Simulation summary

HSE06 hybrid DFT run on Ruddlesden-Popper ZrSr2O4 in I4/mmm finished: electronic dielectric constant = 3.69, real part of the refractive index = 1.92, Δn = 0.023, below-gap reflectance = 0.099, α_el = 12.2 Å³ per formula unit
HSE06 hybrid DFT run on Sc7NiCl12 in R-3 finished: electronic dielectric constant = 5.31, real part of the refractive index = 2.30, Δn = 0.254, below-gap reflectance = 0.156, α_el = 64.9 Å³ per formula unit
r²SCAN+U and HSE06 run on MnCs2F6 in Fm-3m finished: electronic dielectric constant = 2.16, vibrational part of the static dielectric constant = 2.84, real part of the refractive index = 1.47, Δn = 0.000, below-gap reflectance = 0.036, α_el = 11.9 Å³ per formula unit
HSE06 hybrid DFT run on Ba3In2O5F2 in I4/mmm finished: electronic dielectric constant = 3.39, real part of the refractive index = 1.84, Δn = 0.078, below-gap reflectance = 0.088, α_el = 21.2 Å³ per formula unit